Calculated properties

With DFT-HSE06, we obtain for the Bi_Si-Siᵢ complex in Si-I (in its lowest form at each charge) a change in defect formation energy at -1.5% volumetric strain under hydrostatic deformation, charge state +1, Fermi level at the VBM of 238 meV, a change in defect formation energy at +1.5% volumetric strain under hydrostatic deformation, charge state +1, Fermi level at the VBM of -234 meV, a ΔEf at -2% biaxial strain in the (001) plane, lowest-energy defect orientation, q = +1, EF = E_VBM of 468 meV, a ΔEf at +2% biaxial strain in the (001) plane, lowest-energy defect orientation, q = +1, EF = E_VBM of -242 meV, a change in defect formation energy at -1% strain under uniaxial stress along [110] for charge state +1, most favorable orientation, Fermi level at the VBM of 132 meV and a change in defect formation energy at +1% strain under uniaxial stress along [110] for charge state +1, most favorable orientation, Fermi level at the VBM of -84 meV.